## amorphous InGaZnO4 (cooled at 270 K/ps), O atom (bonded to 1 In and 3 Zn; to 1 In and 2 Zn without the defect; 2.60 Å from the defect) at interstitial H (charge -1; as a hydroxyl; nearest metals Ga at 2.5 Å, In at 2.7 Å, Zn at 3.0 Å, In at 3.4 Å and In at 3.5 Å)
HSE06 on r²SCAN geometries results
remark: such values missed their lab check; a learned potential made the glass; it may ionize in a larger cell; metals trap two of the electrons, and in HSE06 such forms are almost never as stable as charge +1
¹⁷O NMR quadrupolar coupling parameter C_Q: 3.59 MHz